Within r2SCAN+SOC, tetragonal Ti₅Se₄(001) surface (#87) (6.9-Å-thick slab) is found to have a computed band-gap energy of 0.00 eV.
A neutral sulfur-on-platinum antisite defect (site 2 of 4) in monoclinic Pt₄S₄Se₃Te (#6) (supercell size: 24 atoms) was studied in rVV10, where its D(E) averaged from about 0.4 eV below to about 0.4 eV above EF equals 0.253 states/eV per atom.
Within HSE06 hybrid DFT, cobalt replacing antimony (site 1 of 3) in trigonal SbTe (#164) (sublattice concentration 1/18) (remark: doubtful) is found to have a net magnetic moment of the simulation cell (spin only) of 0.500 Bohr magnetons and a largest local magnetic moment (spin contribution) of 1.227 Bohr magnetons.
Gallium replacing silicon (next to 6 Hf and 2 Si) in C49 hafnium disilicide (#63) (dopant: Ga, 2.78%) was studied in r2SCAN meta-GGA, where its D(E) averaged from about 0.4 eV below to about 0.4 eV above EF equals 0.210 states/eV per atom.
Within DFT (PBEsol), a neutral Mg-on-Cu antisite in MgCuSb (Cmc21) (24-atom cell, from the pure elements) is found to have an E_f of 0.63 eV.
Within OFR2, NbCoSi (F-43m) is found to have a me* of 0.23 m0.
Within HSE12s, monoclinic RuBa₂O₂Se₂(010) surface (#12) (10.0-Å-thick slab) (remark: doubtful: it includes the strain energy of another functional's geometry) is found to have a surface energy σ of 0.67 J m⁻².
Cobalt replacing palladium in cubic Ni₄PdV (#216) (sublattice concentration 1/4) was studied in r2SCAN meta-GGA (remark: doubtful: a missing or small moment may come from starting with too little spin, or none), where its energy of substitution equals 0.50 eV.
tetragonal Al₂CuPt₃ (#123) was studied in r2SCAN meta-GGA, where its lattice parameter a equals 2.848 Å, its c lattice constant equals 10.36 Å, its density equals 13.89 g/cm3, its nearest-neighbor distance averaged over all atoms equals 2.613 Å and its min. internuclear distance equals 2.572 Å.
The (10-10) surface of BaCoO2 (P3121) (16.4 Å film) was studied in MACE-MPA-0 (machine-learned potential), where its surface energy σ equals 0.80 J m⁻².
Within DFT-LDA, a film with its surfaces parallel to the (001) planes of Au₃Pd₄ (~10 Å thick ({110} of the parent cubic lattice)) is found to have a work function φ of 5.17 eV.
Within DFT-LDA, chlorine replacing nitrogen (site 2 of 3) in tetragonal Ti₈N₄O (#115) (sublattice concentration 1/8) (remark: doubtful: it includes the strain energy of another functional's geometry) is found to have an energy of substitution of 4.35 eV.
Within SevenNet-l3i5 (machine-learned potential), a neutral indium monovacancy (next to 4 As) in monoclinic In₅As₄Sb (#8) (vs. pure elements, 30 atoms/cell) is found to have an E_f of 1.61 eV.
Within r2SCAN meta-GGA, V2Ir3Pt3 (P-6m2) is found to have a D(E) averaged from about 0.4 eV below to about 0.4 eV above EF of 0.829 states/eV per atom.
Within r2SCAN meta-GGA, trigonal AlCu₃(11-20) surface (#156) (6.6-Å-thick slab) is found to have a nearest-neighbor distance averaged over all atoms of 2.451 Å, a film thickness (nucleus to nucleus) of 5.659 Å and a min. internuclear distance of 2.376 Å.
A two-dimensional (2D) nanosheet of monoclinic PdMnO₄ (#12) (1-layer slab) was studied in HISS (remark: not the ground state), where its IP equals 10.19 eV.
orthorhombic Au₂KPSe₄ (#23) was studied in PBE0+SOC, where its computed widest DOS gap near the Fermi level EF equals 2.393 eV and its computed energy gap between occupied and unoccupied states equals 2.393 eV.
trigonal In₆Cu₃Co (#156) was studied in r2SCAN meta-GGA, where its mean atomic volume equals 18.6 Å3/atom.
Within HSE06 hybrid DFT, the (010) surface of Ba2SrIn2As4 (C2/m) (6.5 Å film) is found to have a computed band-gap energy of 0.44 eV.
Pt6Ir4AlCo (Amm2) was studied in r2SCAN meta-GGA (remark: not the ground state), where its average distance from Co to its 12 nearest neighbors equals 2.716 Å.
Within r2SCAN meta-GGA, ScTiPd3Au4 (Cm) is found to have a formation enthalpy of -0.60 eV per atom.
A two-dimensional (2D) nanosheet of Mo₄S₅Se₂Te was studied in r2SCAN meta-GGA (remark: doubtful), where its EA equals 3.92 eV.
Within vdW-DF2, a neutral nitrogen monovacancy in triclinic VNCl₄ (#2) (supercell size: 36 atoms) is found to have a net magnetic moment of the simulation cell (spin only) of 1 Bohr magnetons and a largest local magnetic moment (spin contribution) of 0.975 Bohr magnetons.
tetragonal Ta₂HfN(100) surface (#129) (8.1-Å-thick slab) was studied in r2SCAN meta-GGA, where its work function φ equals 3.59 eV.
rhombohedral Zn₃Hg₂Se₄Te(010) surface (#160) (6.3-Å-thick slab) was studied in r2SCAN meta-GGA, where its IP equals 5.65 eV.
Within r2SCAN meta-GGA, a neutral yttrium-on-zinc antisite defect (site 4 of 4) in trigonal Zn₈Sc₃Y (#156) (supercell size: 36 atoms) is found to have a D(E) averaged from about 0.4 eV below to about 0.4 eV above EF of 0.719 states/eV per atom.
Within DFT (PBEsol), tetragonal ZnRhMg(001) surface (#139) (13.6-Å-thick slab) is found to have a surface energy σ of 0.85 J m⁻².
cubic CoCs₃H₆(110) surface (#225) (6.2-Å-thick slab) was studied in HSE06 hybrid DFT, where its computed band-gap energy equals 2.55 eV.
Within r2SCAN meta-GGA, ScAsO4 (P21/c) is found to have an average distance from As to its 6 nearest neighbors of 1.852 Å.
Within r2SCAN+SOC, rhombohedral AlGaPdLa (#160) is found to have a formation enthalpy of -0.77 eV per atom.
Within r2SCAN meta-GGA, monoclinic Sc₂KCsTe₄ (#12) is found to have a density of 4.617 g/cm3, a nearest-neighbor distance averaged over all atoms of 3.131 Å, a lattice parameter a of 34.95 Å, a length of lattice vector b of 4.335 Å, a c lattice constant of 7.504 Å and a β (conventional cell) of 102.3 degrees.
Within rev-vdW-DF2, titanium replacing hafnium (13-fold site) in tetragonal AuRhHf₄ (#123) (sublattice concentration 1/16) (remark: doubtful: it includes the strain energy of another functional's geometry) is found to have an energy of substitution of 0.24 eV.